First-principles data

## EuY2F8 [Cm]
r2SCAN results
electron density of states mass: 0.58 m_e
effective density of conduction states at 300 K: 1.1e+19 per cm³
distance to the next conduction band of its spin: 0.64 eV
distance to the conduction bottom of the other spin: 0.10 eV
distance to the next valence band of its spin: 0.00 eV

## BaCa(SeO4)2 [R-3]
r2SCAN results
electron density of states mass: 0.58 m_e
effective density of conduction states at 300 K: 1.1e+19 per cm³
distance to the next conduction band: 1.20 eV
hole mass: 4.9 m_e
hole density of states mass: 7.3 m_e
effective density of valence states at 300 K: 5e+20 per cm³

## HgCd2Se2S [Cmc2_1]
r²SCAN+rVV10 results
electron density of states mass: 0.076 m_e
effective density of conduction states at 300 K: 5.2e+17 per cm³
distance to the next conduction band: 1.52 eV
hole mass: 1.0 m_e
hole density of states mass: 1.3 m_e
effective density of valence states at 300 K: 3.7e+19 per cm³

## Tl3NbO4 (thallium niobium oxide) [Imm2]
r2SCAN results
electron density of states mass: 2.1 m_e
effective density of conduction states at 300 K: 7.9e+19 per cm³
distance to the next conduction band: 1.15 eV
hole mass: 1.1 m_e
hole density of states mass: 1.8 m_e
effective density of valence states at 300 K: 5.9e+19 per cm³

## Ba5GaRu2O11 (barium gallium ruthenium oxide) [Pnma]
r2SCAN results
electron density of states mass: 16 m_e
effective density of conduction states at 300 K: 1.7e+21 per cm³
distance to the next conduction band of its spin: 0.00 eV
hole density of states mass: 15 m_e
effective density of valence states at 300 K: 1.5e+21 per cm³
distance to the next valence band of its spin: 0.00 eV

## K2GeSe3 [P-1]
r²SCAN+rVV10 results
electron density of states mass: 2.1 m_e
effective density of conduction states at 300 K: 7.6e+19 per cm³
distance to the next conduction band: 0.56 eV
hole mass: 2.6 m_e
hole density of states mass: 5.7 m_e
effective density of valence states at 300 K: 3.4e+20 per cm³

## K2NaO(NO2) [I4cm]
r2SCAN results
electron density of states mass: 33 m_e
effective density of conduction states at 300 K: 4.7e+21 per cm³
distance to the next conduction band: 0.00 eV
hole mass: 2.9 m_e
hole density of states mass: 18 m_e
effective density of valence states at 300 K: 2e+21 per cm³

## C14H8Cd3N10S6 [P-1]
r²SCAN+rVV10 results
electron density of states mass: 13 m_e
effective density of conduction states at 300 K: 1.2e+21 per cm³
distance to the next conduction band: 0.07 eV
hole mass: 13 m_e
hole density of states mass: 9.6 m_e
effective density of valence states at 300 K: 7.4e+20 per cm³

## C10H8CaCuO11 [C2/c]
r²SCAN+rVV10 results
electron density of states mass: 9.9 m_e
effective density of conduction states at 300 K: 7.8e+20 per cm³
distance to the next conduction band of its spin: 0.00 eV
distance to the conduction bottom of the other spin: 1.21 eV
hole mass: 9.6 m_e
hole density of states mass: 8.1 m_e

## NaCeIn2I6 [R3]
r²SCAN+U results
electron density of states mass: 21 m_e
effective density of conduction states at 300 K: 2.4e+21 per cm³
distance to the next conduction band of its spin: 0.00 eV
distance to the conduction bottom of the other spin: 0.89 eV
hole mass: 1.6 m_e
hole density of states mass: 1.7 m_e

## Cs3Ho2ScTe6 [C2/m]
r²SCAN+rVV10 results
electron density of states mass: 1.3 m_e
effective density of conduction states at 300 K: 3.9e+19 per cm³
distance to the next conduction band: 0.20 eV
hole mass: 0.50 m_e
hole density of states mass: 1.0 m_e
effective density of valence states at 300 K: 2.6e+19 per cm³

## K3La2CeTe6 (potassium lanthanum cerium telluride) [C2/m]
r²SCAN+rVV10 results
electron density of states mass: 13 m_e
effective density of conduction states at 300 K: 1.1e+21 per cm³
distance to the next conduction band of its spin: 0.00 eV
distance to the conduction bottom of the other spin: 0.11 eV
hole density of states mass: 19 m_e
effective density of valence states at 300 K: 2e+21 per cm³